clean Rh(111) surface, N atom (bonded to N) of intact adsorbed N2, surface coverage 1.01 nm⁻²
functional: r²SCAN ΔSCF on r²SCAN+rVV10 geometries
Fermi-referenced N 1s XPS binding energy calibrated to a single measured peak: 398.96 eV

tetragonal Ta2Co in I4/mcm, structure optimized with r2SCAN
functional: r²SCAN with spin–orbit coupling
Sharvin conductance per unit area through the (001) plane: 0.538 ×10¹⁵ S/m²
Sharvin conductance per unit area through the (100) plane: 0.545 ×10¹⁵ S/m²
Sharvin conductance per unit area through the (110) plane: 0.558 ×10¹⁵ S/m²
Sharvin conductance per unit area through the (101) plane: 0.561 ×10¹⁵ S/m²
Sharvin conductance per unit area through the (111) plane: 0.573 ×10¹⁵ S/m²

CH2NH2* → CH2* + NH2* on Al/Ir-terminated IrAl(110)
functional: r²SCAN+rVV10//rev-vdW-DF2
remark: not checked against measurements
ΔE_r (each adsorbed species calculated separately): 0.01 eV

an isolated pair of neutral Ti and Cu atoms, lowest electronic state found, spin-unrestricted
functional: scalar-relativistic r²SCAN
expectation value of S² at a separation of 0.5 Å: 0.76
expectation value of S² at a separation of 0.6 Å: 3.77
expectation value of S² at a separation of 0.7 Å: 3.77
expectation value of S² at a separation of 0.8 Å: 3.77
expectation value of S² at a separation of 0.9 Å: 3.77
expectation value of S² at a separation of 1 Å: 3.77